{"formula": "Zr2Mn3Ru", "sg": "P63/mmc", "xc": "DFT-r2SCAN", "net moment [μB/atom]": 0.00}
{"formula": "trigonal Fe2Ni7", "sg": "P-31m, #162", "xc": "DFT-r2SCAN", "net moment [μB/atom]": 1.19}
{"formula": "rhombohedral Ce2Rh3Be", "sg": "R-3m, #166", "xc": "DFT-r2SCAN", "net moment [μB/atom]": 0.19}
{"formula": "monoclinic Y6CoAu2", "sg": "P21/c, #14", "xc": "DFT-r2SCAN", "net moment [μB/atom]": 0.00}
{"formula": "triclinic KHfCl14", "sg": "P1, #1", "xc": "r²SCAN+rVV10", "net moment [μB/atom]": 0.06}
{"formula": "hexagonal TiPtAl", "sg": "P-62c, #190", "xc": "DFT-r2SCAN", "net moment [μB/atom]": 0.00}
{"formula": "CsScCl3", "sg": "P63/mmc", "xc": "r²SCAN+rVV10", "net moment [μB/atom]": 0.04}
{"formula": "monoclinic Fe3PdAs4", "sg": "Pm, #6", "xc": "DFT-r2SCAN", "net moment [μB/atom]": 0.24}
{"formula": "rhombohedral K4In3RuO8", "sg": "R-3m, #166", "xc": "DFT-r2SCAN", "net moment [μB/atom]": 0.00}
{"formula": "Mn3Ge", "sg": "Pmmn", "xc": "DFT-r2SCAN", "net moment [μB/atom]": 0.66, "experiment": "Mn3Ge (D0_22, I4/mmm): saturation moment per atom 0.23 μB (298 K, composition Mn3.4Ge)"}
{"formula": "monoclinic Tl2ReBr2F4", "sg": "C2/m, #12", "xc": "r²SCAN+rVV10", "net moment [μB/atom]": 0.00}
{"formula": "orthorhombic V2NiPt5", "sg": "Pbam, #55", "xc": "DFT-r2SCAN", "net moment [μB/atom]": 0.29}
{"formula": "CaMnSnBr6", "sg": "P-31c", "xc": "r²SCAN+U+rVV10", "net moment [μB/atom]": 0.00}
{"formula": "monoclinic Ca2Sc3Sn4", "sg": "P21/c, #14", "xc": "DFT-r2SCAN", "net moment [μB/atom]": 0.10}
{"formula": "rhombohedral RbK2PuI6", "sg": "R3, #146", "xc": "r²SCAN+U", "net moment [μB/atom]": 0.50}
{"formula": "tetragonal Ti2AuSn", "sg": "P4/mmm, #123", "xc": "DFT-r2SCAN", "net moment [μB/atom]": 0.00}
{"formula": "tetragonal Li2UPd5", "sg": "I4/mmm, #139", "xc": "DFT-r2SCAN", "net moment [μB/atom]": 0.00}
{"formula": "monoclinic Ni2Ru", "sg": "C2/m, #12", "xc": "DFT-r2SCAN", "net moment [μB/atom]": 0.43}
{"formula": "tetragonal Rh2MnSi", "sg": "P4/mmm, #123", "xc": "DFT-r2SCAN", "net moment [μB/atom]": 1.23}
{"formula": "SrCaCoN2", "sg": "C2/m", "xc": "DFT-r2SCAN", "net moment [μB/atom]": 0.00}
{"formula": "triclinic RaSrEuBiO6", "sg": "P-1, #2", "xc": "DFT-r2SCAN", "net moment [μB/atom]": 0.60}
{"formula": "cubic Ni21B6Sb2", "sg": "Fm-3m, #225", "xc": "DFT-r2SCAN", "net moment [μB/atom]": 0.05}
{"formula": "tetragonal Ti2Co3In", "sg": "P4/mmm, #123", "xc": "DFT-r2SCAN", "net moment [μB/atom]": 0.18}
{"formula": "MnPtAl", "sg": "P63/mmc", "xc": "DFT-r2SCAN", "net moment [μB/atom]": 1.34}